Calculated properties

[r²SCAN] Au13AgCu8Pd2 (Cmm2): crystal density = 15.32 g/cm^3, formation energy ΔEcp relative to the most competing phases = 5 meV/atom, atomisation energy per atom = 3.69 eV/atom, DOS at EF = 0.24 per eV per atom
[r²SCAN+rVV10] Ca3In4O9 (C2/m): crystal density = 5.89 g/cm^3, formation energy ΔEcp relative to the most competing phases = 21 meV/atom, atomisation energy per atom = 5.11 eV/atom
[r²SCAN] PtRe (Pmma): crystal density = 21.41 g/cm^3, atomisation energy per atom = 6.68 eV/atom, DOS at EF = 0.804 per eV per atom
[GGA-PBEsol] RuNi2Ta (Cmcm): crystal density = 13.05 g/cm^3, formation energy ΔEcp relative to the most competing phases = -9 meV/atom, DOS at EF = 0.84 per eV per atom
[r²SCAN] Hg2Ag2Pd5Y (Cmmm): crystal density = 11.75 g/cm^3, atomisation energy per atom = 3.53 eV/atom, DOS at EF = 0.299 per eV per atom
[r²SCAN+rVV10] SnGe7Te8 (R3m): crystal density = 6.13 g/cm^3, formation energy ΔEcp relative to the most competing phases = 30 meV/atom, atomisation energy per atom = 3.31 eV/atom
[r²SCAN+rVV10] Sn4TeSe3 (Cmc21): crystal density = 6.07 g/cm^3, formation energy ΔEcp relative to the most competing phases = 15 meV/atom, atomisation energy per atom = 3.45 eV/atom
[r²SCAN+rVV10] SrBi2O4 (Pbam), no spin: crystal density = 6.73 g/cm^3, atomisation energy per atom = 4.40 eV/atom [measured: SrBi2O4 (C2/m): density = 7.392 g/cm³ (from XRD lattice parameters)]
[r²SCAN+rVV10] ReVTe2O12 (P21): crystal density = 5.67 g/cm^3, formation energy ΔEcp relative to the most competing phases = 46 meV/atom, atomisation energy per atom = 4.70 eV/atom
[r²SCAN] silica (Ia-3d): crystal density = 2.30 g/cm^3, formation energy ΔEcp relative to the most competing phases = 14 meV/atom, atomisation energy per atom = 6.46 eV/atom [measured: SiO2 (phase not stated): density = 2.65 g/cm³ (crystalline); SiO2 (α-quartz, P3121): cohesive energy = 1857 kJ/mol (298 K, atomisation enthalpy at 25 °C)]
[GGA-PBEsol] Ti2V3CrB2C4 (Amm2): crystal density = 5.64 g/cm^3, formation energy ΔEcp relative to the most competing phases = 44 meV/atom, DOS at EF = 0.49 per eV per atom
[r²SCAN] Pb2GaTi4C2 (P63/mmc): crystal density = 7.54 g/cm^3, atomisation energy per atom = 5.31 eV/atom, DOS at EF = 0.486 per eV per atom
[r²SCAN] Zr8Ni7RuSi8 (Pm): crystal density = 6.76 g/cm^3, atomisation energy per atom = 6.00 eV/atom, DOS at EF = 0.536 per eV per atom
[r²SCAN] NaP3H2 (Cc): crystal density = 1.63 g/cm^3, formation energy ΔEcp relative to the most competing phases = 45 meV/atom, atomisation energy per atom = 2.85 eV/atom
[r²SCAN] NbV3O10 (P21): crystal density = 3.11 g/cm^3, formation energy ΔEcp relative to the most competing phases = 27 meV/atom, atomisation energy per atom = 6.06 eV/atom
[r²SCAN+rVV10] BiNi5S4 (P4/mmm): crystal density = 7.25 g/cm^3, formation energy ΔEcp relative to the most competing phases = 74 meV/atom, atomisation energy per atom = 4.30 eV/atom, DOS at EF = 0.30 per eV per atom
[r²SCAN] Mn6Sr5NaO18 (P63): crystal density = 5.19 g/cm^3, formation energy ΔEcp relative to the most competing phases = 38 meV/atom, atomisation energy per atom = 5.15 eV/atom, DOS at EF = 0.44 per eV per atom
[r²SCAN] Ru2VSc (Fm-3m): crystal density = 8.48 g/cm^3, formation energy ΔEcp relative to the most competing phases = 21 meV/atom, atomisation energy per atom = 5.82 eV/atom, DOS at EF = 0.19 per eV per atom
[r²SCAN] Zr15N16 (P-1): crystal density = 6.91 g/cm^3, formation energy ΔEcp relative to the most competing phases = 10 meV/atom, atomisation energy per atom = 7.14 eV/atom, DOS at EF = 0.29 per eV per atom
[r²SCAN] ScMg2Ir2 (I4/mmm): crystal density = 9.60 g/cm^3, formation energy ΔEcp relative to the most competing phases = 15 meV/atom, atomisation energy per atom = 5.00 eV/atom, DOS at EF = 0.33 per eV per atom
[r²SCAN] Sc2NCl (P63/mmc): crystal density = 3.92 g/cm^3, formation energy ΔEcp relative to the most competing phases = 95 meV/atom, atomisation energy per atom = 5.40 eV/atom, DOS at EF = 0.23 per eV per atom
[r²SCAN+rVV10] NiZr19Br19 (R-3): crystal density = 5.75 g/cm^3, formation energy ΔEcp relative to the most competing phases = 87 meV/atom, atomisation energy per atom = 4.84 eV/atom, DOS at EF = 0.16 per eV per atom
[r²SCAN+rVV10] Ta3SeI4Br3 (P63mc): crystal density = 7.15 g/cm^3, formation energy ΔEcp relative to the most competing phases = -6 meV/atom, atomisation energy per atom = 4.26 eV/atom
[r²SCAN+U] CrBO3 (Pnma): crystal density = 4.11 g/cm^3, formation energy ΔEcp relative to the most competing phases = 53 meV/atom